Simulation summary

Calculations on the In2Ti2O7(111) surface (C2/m) (terminated by O over O and In, from the bulk band edges) with DFT-r2SCAN yield an ionization potential of 7.2 eV.